MACE-MPA-0 (machine-learned potential) gives tetragonal chromium carbide Cr₄C₅ (space group I4/m) an elastic constant C11 of 202.1 GPa, an elastic constant C12 of 372.0 GPa, an elastic constant C13 of 189.2 GPa, an elastic constant C33 of 511.4 GPa and an elastic constant C44 of 113.0 GPa.
r²SCAN predicts that cubic Sc-Ru-Ni-Al compound ScRuNiAl (space group F4̄3m) has a volume of 14.1 Å³/atom.
HSE gives tetragonal Ba-In-Zn compound Ba₃In₂Zn (space group P4/mmm) an elastic constant C44 of 19.72 GPa, a Poisson's ratio (Hill average) of 0.249, a longitudinal speed of sound in a polycrystal of 2.737 km/s, a transverse speed of sound in a polycrystal of 1.582 km/s and an elastic Debye temperature of 155.6 K.
MS-PBEl gives cubic hafnium selenide HfSe (space group F4̄3m) a density of states within about 0.2 eV of the Fermi level of 1.386 states/eV per atom, a mean Fermi velocity of 2.956 10⁵ m/s and an energy relative to the P-6m2 structure of 893.0 meV/atom.
BEEF-vdW predicts that rhombohedral lithium iron oxide LiFeO₃ (space group R3̄) has a net magnetic moment of 0.00 μB/atom.
MACE-MPA-0 (machine-learned potential) predicts that hexagonal Zr-Ni-Sn compound ZrNiSn (space group P6₃mc) has a shear modulus (Hill average) of 76.02 GPa, a Young's modulus (Hill average) of 189.5 GPa, an elastic constant C11 of 242.9 GPa, an elastic constant C12 of 101.9 GPa, an elastic constant C13 of 76.64 GPa and an elastic constant C33 of 159.3 GPa. Experimentally, ZrNiSn (half-Heusler, F-43m) has a shear modulus of 85 GPa (isotropic polycrystal, printed as c44, RUS) and a Young's modulus of 187.7 GPa (polycrystal, RUS).
LDA+U gives trigonal Cu₂TeF₆ (space group P3̄1m) a lowest optical phonon at the zone centre (negative if imaginary) of 72.88 cm⁻¹.
GGA-PBEsol gives CaAu2Ag2 (space group I4/mmm) (remark: without LO-TO splitting) a highest zone-center phonon frequency of 163 cm-1.
B3LYP+SOC predicts that monoclinic barium calcium palladium oxide BaCaPdO₄ (space group P2/m) has a computed band gap of 2.52 eV.
PBEsol+D3(BJ) gives AcScTeO6 (space group P312) (-2% uniaxial strain along [0001]) (remark: without LO-TO splitting) a highest zone-center phonon frequency of 691 cm-1.
rVV10 predicts that monoclinic ZrSn₂S₄Se₂ (space group Cm) (-0.75% biaxial strain parallel to (010)) has a lowest optical phonon at the zone centre (negative if imaginary) of 38.63 cm⁻¹.
HSE12 predicts that monoclinic YCuTeS (space group Cm) has a volume of 24.4 Å³/atom.
DFT-LDA predicts that tetragonal lanthanum gallium aluminum arsenide La₂Ga₂AlAs₅ (space group I4̄m2) has a volume of 27.8 Å³/atom.
SG4 predicts that rhombohedral Hg₂SeTe (space group R3m) (+4.5% biaxial strain parallel to (112̄0)) has a lowest optical phonon at the zone centre (negative if imaginary) of 19.92 cm⁻¹.
GGA-PBEsol predicts that tetragonal W-Mo-Re compound WMo₂Re (space group P4/mmm) has a volume of 15.3 Å³/atom.
GGA-PBEsol gives monoclinic cesium thallium indium chloride Cs₂TlInCl₄ (space group P2/m) a shear modulus (Hill average) of 6.77 GPa, a Young's modulus (Hill average) of 18.13 GPa, a Poisson's ratio (Hill average) of 0.339, a longitudinal speed of sound in a polycrystal of 2.573 km/s and a transverse speed of sound in a polycrystal of 1.268 km/s.